Formula & Symmetry & Case & Theory & Remark & Result & experiment \\
\hline
Ti$_3$NiSi$_4$ & Pm & +1.5% uniaxial strain along [001], other dimensions held & GGA-PBE & - & mean distance to the nearest neighbour 2.442 Å; shortest distance from Ti to its first shell of neighbours 2.499 Å; longest distance from Ti to its first shell of neighbours 3.302 Å & - \\
Sn$_2$Cu$_5$Te$_7$ & C2 & -3% uniaxial strain along [001], other dimensions held & GGA-PBEsol & - & mean distance to the nearest neighbour 2.544 Å; shortest distance from Cu to its first shell of neighbours 2.502 Å; longest distance from Cu to its first shell of neighbours 2.517 Å & - \\
MnLi & Pm$\bar{3}$m & - & r2SCAN meta-GGA & not the ground state; doubtful; without LO-TO splitting & top optical phonon 375 cm⁻¹ & - \\
Ba$_2$Hf$_2$O$_5$S & I4/mmm & - & HSE06@PBE & - & calculated band gap 3.46 eV & - \\
CdO & Fm-3m & +1.6% uniaxial strain along [110] & r2SCAN meta-GGA & - & energy relative to the unstrained cell 1.361 meV/atom; uniaxial stress, positive in tension 2.169 GPa & - \\
Fe2Pd & I4/mmm & on the lattice of Fe2Ni & GGA-PBEsol & - & mean distance to the nearest neighbour 2.350 Å; mean distance from the Pd site to its 12 nearest neighbours 2.562 Å & - \\
Zr3Nb2WN6 & Cmmm & - & GGA-PBEsol & - & volume 11.0 Å³ per atom & - \\
Ga$_2$AlAs$_2$Sb & P3m1 & +1.5% uniaxial strain along [11-20] & PET-OMat-S (machine-learned potential) & - & energy relative to the unstrained cell 1.429 meV/atom; uniaxial stress, positive in tension 1.220 GPa & - \\
IrPtS$_2$Te$_2$ & Cm & - & PBE+D3(BJ) & - & calculated band gap 0.00 eV & - \\
Ge2SbGaTe5 & P3m1 & -0.5% biaxial strain in the (0001) plane & vdW-DF-cx & - & density of states within about 0.2 eV of the Fermi level 0.296 states/eV per atom & - \\
Na$_4$SnS$_4$ & P$\bar{4}$2$_1$c & -2% uniaxial strain along [110] & PET-OMAD-S (machine-learned potential) & - & energy relative to the unstrained cell 1.042 meV/atom; uniaxial stress, positive in tension -0.702 GPa & - \\
Ga$_4$PAs$_2$Sb & Pm & - & GGA-PBE & - & bulk modulus 58 GPa & - \\
Mn$_3$Co$_3$Pt$_2$ & P4mm & -2% biaxial strain in the (001) plane & GGA-PBEsol & not the ground state & net moment 1.97 μB per atom & - \\
natrite (Na$_2$CO$_3$) & - & +1.5% biaxial strain in the (001) plane, other dimensions held & PBEsol+D3(BJ) & doubtful & hole mass (harmonic mean over directions) 3.014 m_e & - \\
PbCd2Te3 & P3m1 & - & LAK & - & hole mass (harmonic mean over directions) 0.638 m_e & - \\
Pb3Ge2Si & P3m1 & - & GGA-PBE & - & volume 32.7 Å³ per atom & - \\
Ag2PbGeSe4 & I-4 & - & PET-MAD-S 1.6 (machine-learned potential) & - & energy of formation -0.28 eV per atom & - \\
L12 TiPt$_3$ & - & +0.5% biaxial strain in the (110) plane & MEAM (force field) & - & energy relative to the unstrained cell 0.867 meV/atom; mean in-plane stress, positive in tension 1.805 GPa & - \\
WMoTe4 & - & sheet & GGA-PBE & - & mean electron mass 0.42 electron masses & - \\
BiSbTe3 & R3m & - & DFT-LDA & - & lowest optical phonon at the zone centre (negative if imaginary) 47.61 cm⁻¹ & - \\
Ti$_2$VS$_2$Se$_4$ & P3m1 & - & rev-vdW-DF2 & - & volume 20.0 Å³ per atom & - \\
Ni3SO6 & R3 & on the lattice of Ni3SeO6 & HSEsol & - & largest spin moment on one atom 1.703 μB & - \\
2H-WSe$_2$ & - & -0.75% biaxial strain in the (0001) plane & DFT-LDA & - & calculated band gap 0.82 eV & WSe2 (P63/mmc): band gap = 1.2 eV (n-type) \\
Rb$_2$WCl$_6$ & Fm$\bar{3}$m & on the lattice of Cs2WCl6 & GGA-PBEsol & - & density of states within about 0.2 eV of the Fermi level 1.270 states/eV per atom & - \\